Computed values

compound, space group, case, theory, remark, result
monoclinic InGaS2, P21/m, "(010) face, thickness t = 9.2 Å", r²SCAN+rVV10, -, electron affinity 3.60 eV
Ca5Cu2In, Fmmm, "neutral In-on-Ca antisite (14-fold site), 32-atom cell, from the pure elements", DFT (r2SCAN), -, formation energy -0.38 eV
cubic Li2PtH6, Fm-3m, "Fe-on-Pt substitution, 1-in-8 replacement", hybrid DFT (HSE06), doubtful: it includes the strain energy of another functional's geometry, substitution energy 3.61 eV
orthorhombic LuScHfO5, Cmc21, "vanadium-on-Hf substitution, 1-in-4 replacement", vdW-DF-C09, -, net spin moment of the cell 1 μB; largest spin moment on one atom 0.944 μB